Crystal  Symmetry  Functional  Net magnetic moment [μB/atom]
ZrRu₆AlC₂  P4/mmm  r²SCAN  0.00
Sc2CoNi2Si  Amm2  r²SCAN  0.00